MnFeSe2F2 (Pm); rev-vdW-DF2; ρ<sub>calc</sub>: 5.100 g/cm³; average nearest-neighbor distance: 2.215 Å; average distance from Mn to its 3 nearest neighbors: 2.098 Å; average distance from Fe to its 3 nearest neighbors: 2.202 Å